Computed values

rev-vdW-DF2 run on Ge7C (P3m1), neutral carbon antisite on the germanium site (site 3 of 7), 32-atom simulation cell, C-rich chemical potentials (remark: doubtful: it includes the strain energy of another functional's geometry) finished: formation enthalpy = 1.90 eV
PBE run on ordered Ge1.5Si1.5N4 (Pm), neutral silicon monovacancy (site 1 of 3), 28-atom supercell, elemental reference states finished: formation enthalpy = 11.06 eV
PET-OMAD-S (machine-learned potential) run on NbTi2HfN4 (P-1), neutral titanium antisite on the niobium site, 32-atom supercell, elemental reference states finished: formation enthalpy = -1.40 eV
MACE-MPA-0+D3(BJ) (machine-learned potential) run on GaInN2 (P3m1), neutral N vacancy (next to 1 Ga and 3 In), 36-atom cell, from the pure elements finished: formation enthalpy = 1.20 eV
optB86b-vdW run on epsilon-zirconium dihydride (I4/mmm), neutral zirconium monovacancy, 24-atom simulation cell, H-rich chemical potentials (remark: doubtful: it includes the strain energy of another functional's geometry) finished: formation enthalpy = 1.13 eV
SCAN run on scheelite strontium tungstate (I41/a), neutral native tungsten interstitial, 24-atom supercell, elemental reference states (remark: doubtful: it includes the strain energy of another functional's geometry) finished: formation enthalpy = 4.84 eV
r²SCAN run on SnGe2SeTe2 (P3m1), neutral germanium antisite on the selenium site, 24-atom supercell, elemental reference states (remark: doubtful) finished: formation enthalpy = 1.64 eV
PET-MAD-S 1.6+D3(BJ) (machine-learned potential) run on AgSrAs (P63/mmc), neutral interstitial hydrogen, 24-atom supercell, elemental reference states finished: formation enthalpy = 0.86 eV
SCAN run on ordered Ge0.7Si0.3 (R3m), neutral germanium monovacancy (site 5 of 7), 40-atom simulation cell, Ge-rich chemical potentials (remark: doubtful: it includes the strain energy of another functional's geometry) finished: formation enthalpy = 2.86 eV
PBE+D3(BJ) run on ordered HfNCl0.5Br0.5 (R3m), neutral nitrogen monovacancy (site 2 of 2), 24-atom supercell, elemental reference states (remark: doubtful) finished: formation enthalpy = 3.75 eV
PET-MAD-S 1.6 (machine-learned potential) run on chalcopyrite zinc germanium arsenide, neutral germanium monovacancy, 32-atom supercell, elemental reference states finished: formation enthalpy = 3.32 eV
r²SCAN+rVV10 run on AlGaNAs (R3m), neutral nitrogen monovacancy, 28-atom supercell, elemental reference states (remark: doubtful: it includes the strain energy of another functional's geometry) finished: formation enthalpy = 1.49 eV